Calculations on Cr₂Zr₃C₂N₃ (#160) with MACE-MPA-0 (machine-learned potential) (remark: without LO-TO splitting) yield a highest optical phonon frequency at Γ of 588 cm-1.
With PET-MAD-S 1.6 (machine-learned potential), we obtain for SnIn₄Te₄ (#205) (remark: without LO-TO splitting) a highest optical phonon frequency at Γ of 187 cm-1.